Calculated properties

transition-state theory on optB88-vdW//r2SCAN+rVV10 (no better than guessing on published processes) predicts that the initial uptake of bis(diethylamino)silane after the inhibitor aniline (100 Pa; a full layer wherever it stays) on clean tungsten (110) versus OH-terminated amorphous SiO₂ (4.1 OH/nm²) (precursor partial pressure 10 Pa) (remark: r2SCAN+rVV10 missed its lab check on sticking probabilities; first steps on ideal surfaces, not a film's selectivity; one patch of a glass that a learned potential made; the reference surface relaxed to a lower form; the slab has a lower form; this approach missed its lab check on selectivity; uptake on W(110) may be too high) has a log10 of the uptake rate on W(110) over that on SiO2 (150 °C) of 0.0, a log10 of the uptake rate on W(110) over that on SiO2 (250 °C) of 0.0 and a log10 of the uptake rate on W(110) over that on SiO2 (350 °C) of 0.3.